ScAuIn (P6̄2m), neutral gold vacancy defect (next to 6 In and 3 Sc), 27-atom supercell, elemental reference states by HSE06 (remark: doubtful: it includes the strain energy of another functional's geometry) => E_form 1.08 eV